Simulation summary

DFT-r2SCAN predicts that LaPd2Al2 (P4/nmm) has a calculated density of 6.83 g cm⁻³, a formation energy with respect to competing phases of 0 meV per atom, a cohesive energy per atom of 4.75 eV atom⁻¹ and an electronic density of states at the Fermi level N(EF) of 0.71 per eV per atom.